Within r²SCAN, tetragonal WTi in #139 is found to have a NN Ti–W separation of 2.70 Å and a W–W nearest-neighbor distance of 2.73 Å. monoclinic Sr2GeSe4 in #11 was studied in r2SCAN+rVV10 shifted to the HSE06 gap, where its refractive index n (λ → ∞) equals 2.39, its ε_∞ equals 5.69, its n at 589 nm equals 2.56, its Δn (long-wavelength limit) equals 0.033, its optical anisotropy Δn (589 nm) equals 0.071 and its absorption threshold for vertical transitions at α = 1 μm⁻¹ equals 2.37 eV.